When an O atom (bonded to 2 Ga and 1 Zn; 2.91 Å from the defect) at an O vacancy (charge 0; the missing O was bonded to 1 In, 1 Ga and 1 Zn; nearest metals Zn at 1.4 Å, Ga at 1.7 Å, In at 1.9 Å, Zn at 2.8 Å and Zn at 3.4 Å) in amorphous InGaZnO4 of low density (5.53 g/cm³) is calculated with r²SCAN (remark: not checked against measurements; a learned potential made the glass; with the core hole its sign may differ), the initial-state contribution to the O 1s binding energy shift from the average over O atoms in the defect-free film is 0.17 eV and the ΔEB(O 1s, initial state) with respect to the same site in the defect-free cell is 0.03 eV.